Calculated properties

| formula | space group | system | theory | result |
|---|---|---|---|---|
| W4TaZr | P6_3mc | - | HSE06 | near-Fermi-level density of states (DOS, window half-width ≈ 0.4 eV) 0.410 states/eV per atom; energy relative to the composition-weighted average of TaW2 and ZrW2 in their P63/mmc forms -15.48 meV/atom |
| NbTaN | P2_1/m | - | r²SCAN | near-Fermi-level density of states (DOS, window half-width ≈ 0.2 eV) 0.411 states/eV per atom |
| SnGa2O4 | Ama2 | neutral Sn vacancy, 42-atom cell | r²SCAN | calculated energy separation between the highest filled and lowest empty states 1.227 eV |
| Hg4CdZnSe2Te4 | C2 | - | r²SCAN | energy relative to the composition-weighted average of CdHg2SeTe2 and ZnHg2SeTe2 in their C2 forms 1.027 meV/atom |